DFT results

compound  symmetry  case  method  remark  net spin moment [Bohr magnetons per atom]
Ta$_{5}$Co  No. 10  -  rev-vdW-DF2  -  0.10
Ti3Ga2  R-3m  -  WC  -  0.20
gamma-nickel orthosilicate  -  +1.6% (110) biaxial strain, out-of-plane dimension fixed  r²SCAN  -  0.57
Ba2SrRuO6  I4/m  -0.5% biaxial strain in the (001) plane  r²SCAN+D3(BJ)  not the ground state  0.20
Fe$_{2}$As (diiron arsenide)  No. 129  -  HSE03  -  2.06
Ti5MoN6  P-62m  on the lattice of W5MoN6  optB88-vdW  -  0.25
Ta$_{3}$CrRu$_{4}$  No. 229  in the V$_{3}$CrRu$_{4}$ lattice  AM05  -  0.44
Fe$_{7}$Al$_{2}$  No. 164  3 GPa  r²SCAN+rVV10  -  1.88